Calculated properties

| Formula | Space group | Method | Lattice constant a [Å] | Lattice constant c [Å] |
|---|---|---|---|---|
| C1 Ge3 | P3m1, trigonal | PBEsol | 3.610 | 12.11 |